Simulation summary

crystal; symmetry; system; theory; remark; result
Fe5Co2Pt; I-4m2; -; PBEsol; doubtful: the cells may differ in a second way, such as a distortion that only some of them made, so their differences needn't come from the stated change; mean atomic volume 12 Å³ per atom
TaTiMn4B2; Amm2; +2.4% uniaxial strain along [100], other dimensions held; SOGGA; -; "density of electronic states g(E) within roughly 0.2 eV on either side of the Fermi level 0.870 states/eV per atom; spin polarization P close to the Fermi level -15.86 %; maximum site-projected spin moment 0.348 Bohr magnetons"
BeHg3Se3Te; #38; -; PBEsol; -; heat of formation -0.2 eV per atom
IrPdGe; #129; biaxially strained by +2% in the (100) plane; r2SCAN; -; "c-axis length 6.373 Å; density ρ 12.81 g/cm^3; mean nearest-neighbour distance 2.424 Å; minimum first-shell distance around Ir 2.466 Å; maximum first-shell Ir–neighbour separation r_max 3.161 Å; perpendicular strain ε⊥ along the (100) normal -2.406 %"